DFT results

r2SCAN+rVV10 gives K$_5$SrTaP$_4$ (No. 9) a nearest neighbours (Ta–P) of 2.39 Å, a nearest neighbours (Sr–P) of 3.09 Å and a nearest neighbours (K–P) of 3.19 Å. r²SCAN gives CaLaY (No. 129) a nearest neighbours (La–Y) of 3.66 Å and a nearest neighbours (Ca–Ca) of 3.73 Å.